Calculated properties

HfZr5N3 in Cmmm, neutral Zr vacancy (site 4 of 4), 36-atom cell | r²SCAN+SOC | electronic density of states near the Fermi level (within about 0.4 eV): 0.537 states/eV per atom
Ti10Sn7 in P-31m, Mo substituting for Ti (14-fold site), 1 in 20 | SG4 | electronic density of states near the Fermi level (within about 0.4 eV): 0.823 states/eV per atom
TaWS₂Te₂ in P3m1 | DFT (r2SCAN) (remark: doubtful: the average over energy may be far from the value at the Fermi level itself, and can even change the other way) | electronic density of states near the Fermi level (within about 0.4 eV): 0.474 states/eV per atom
La₆Bi₃SbTe₂ in C2/m, neutral Bi vacancy (site 2 of 2), calculated in a cell of 36 atoms | hybrid DFT (HSE06) | electronic density of states near the Fermi level (within about 0.4 eV): 0.359 states/eV per atom
Ti4MnAu3 in P4/mmm, neutral Ti-on-Au antisite (12-fold site), 32-atom cell | DFT (r2SCAN) (remark: doubtful: the cells may be in different spin or electronic states, so their differences needn't come from the stated change) | electronic density of states near the Fermi level (within about 0.4 eV): 0.741 states/eV per atom | spin polarization near E_F: 9.55 % | total spin magnetic moment of the cell: 9.862 μB | largest single-site spin moment (m_max): 1.409 μB
Pd3Cu3Sn2 in Pmmm | BEEF-vdW | electronic density of states near the Fermi level (within about 0.4 eV): 0.400 states/eV per atom
A15 Nb3Al in Pm-3n | HISS | electronic density of states near the Fermi level (within about 0.4 eV): 0.973 states/eV per atom
La₂Co₃PtAs₄ in P-4m2, neutral Co vacancy (4-fold site), calculated in a cell of 30 atoms | DFT-PBEsol | electronic density of states near the Fermi level (within about 0.4 eV): 0.539 states/eV per atom | spin polarization near E_F: -4.56 % | total spin magnetic moment of the cell: 2.254 μB | largest single-site spin moment (m_max): 1.077 μB
MnPd6In in P4/mmm, Pb substituting for In, 1 in 4 | hybrid DFT (HSE06) | electronic density of states near the Fermi level (within about 0.4 eV): 0.452 states/eV per atom | spin polarization near E_F: -28.64 % | total spin magnetic moment of the cell: 20.89 μB | largest single-site spin moment (m_max): 4.467 μB
UFeSi in Pnma, Zr substituting for U, 25% Zr | PBEsol+SOC (remark: doubtful) | electronic density of states near the Fermi level (within about 0.4 eV): 1.424 states/eV per atom | total spin magnetic moment of the cell: 0.265 μB | largest single-site spin moment (m_max): 0.156 μB | largest single-atom μ_orb (magnitude): 0.124 μB
Fe2Co5RuGa8 in I4/mmm | BEEF-vdW | electronic density of states near the Fermi level (within about 0.4 eV): 0.631 states/eV per atom | spin polarization near E_F: -18.90 % | largest single-site spin moment (m_max): 2.135 μB
Y₄BSe₃ in Cmmm | WC | electronic density of states near the Fermi level (within about 0.4 eV): 0.307 states/eV per atom
ZrTa₅C₆ in Cmmm | DFT-PBEsol | electronic density of states near the Fermi level (within about 0.4 eV): 0.298 states/eV per atom
Mn₆Co₅Pt in Immm, neutral Co vacancy (site 2 of 3), calculated in a cell of 24 atoms | DFT (r2SCAN) | electronic density of states near the Fermi level (within about 0.4 eV): 0.882 states/eV per atom | spin polarization near E_F: 38.65 % | total spin magnetic moment of the cell: 48.78 μB | largest single-site spin moment (m_max): 3.376 μB
NbW₃S₃Se₅ in P3m1 | HSE06+D3(BJ) | electronic density of states near the Fermi level (within about 0.4 eV): 0.197 states/eV per atom
Nb₆PtB₇ in C2/c, pair in the far arrangement | DFT (r2SCAN) | electronic density of states near the Fermi level (within about 0.4 eV): 0.332 states/eV per atom | pair association energy (negative favors association): 0.024 eV